formula; system; theory; remark; result
amorphous phase of TiO₂; one N2 molecule, at one cell's bottleneck, in a ring of 7 Ti and 7 O atoms, centred 0.75 Å from the nearest atom of the undisturbed glass, closest contact N to O 2.07 Å, at the transition state; r2SCAN+rVV10; "a learned potential made the glass; bonds of the glass change; a lower path may be missing"; "Bader charge of the molecule -0.12 e; bond length in the molecule 1.125 Å; largest displacement of an atom of the glass 1.67 Å; strain energy of the glass 2.33 eV; strain energy that stays once the gas is removed 0.36 eV"
amorphous phase of SnO₂; one N2 molecule, at one cell's bottleneck, in a ring of 5 Sn and 5 O atoms, centred 1.64 Å from the nearest atom of the undisturbed glass, closest contact N to O 2.26 Å, at the transition state; r2SCAN+rVV10; "a learned potential made the glass; bonds of the glass change; for the intact gas, which may also react with the glass"; "Bader charge of the molecule -0.11 e; bond length in the molecule 1.121 Å; largest displacement of an atom of the glass 1.87 Å; strain energy of the glass 2.85 eV; strain energy that stays once the gas is removed 1.06 eV"
amorphous Al3O3N; one triplet O2 molecule, at one cell's lowest site, centred 2.13 Å from the nearest atom of the undisturbed glass, closest contact O to Al 2.28 Å, at rest; r2SCAN+rVV10; "a learned potential made the glass; bonds of the glass change; the search can miss sites where the gas takes an electron or reacts; the gas is partly an ion, which semilocal DFT favours"; "Bader charge of the molecule -0.30 e; share of the free molecule's spin that stays on it 0.87; bond length in the molecule 1.244 Å; largest displacement of an atom of the glass 0.59 Å; strain energy of the glass 0.40 eV"
amorphous ZrSiO4; one H2 molecule, at one cell's lowest site, centred 2.52 Å from the nearest atom of the undisturbed glass, closest contact H to O 2.34 Å, at rest; r2SCAN+rVV10; a learned potential made the glass; "Bader charge of the molecule 0.01 e; bond length in the molecule 0.752 Å; largest displacement of an atom of the glass 0.07 Å; strain energy of the glass 0.03 eV"
amorphous phase of InGaZnO₄; one N2 molecule, at rest in the lowest-energy site of one cell, centered 2.12 Å from the nearest atom of the pristine glass, shortest contact N–Zn 2.06 Å; r2SCAN+rVV10; "a learned potential made the glass; bonds of the glass change"; "Bader charge of the molecule -0.12 e; bond length in the molecule 1.115 Å; largest displacement of an atom of the glass 0.91 Å; strain energy of the glass 0.51 eV"
amorphous phase of GeSe₂; one HF molecule, at one cell's bottleneck, in a ring of 13 Ge and 13 Se atoms, centred 2.9 Å from the nearest atom of the undisturbed glass, closest contact H to Se 2.40 Å, at the transition state; r2SCAN+rVV10; a learned potential made the glass; "Bader charge of the molecule -0.07 e; bond length in the molecule 0.943 Å; largest displacement of an atom of the glass 0.18 Å; strain energy of the glass 0.05 eV"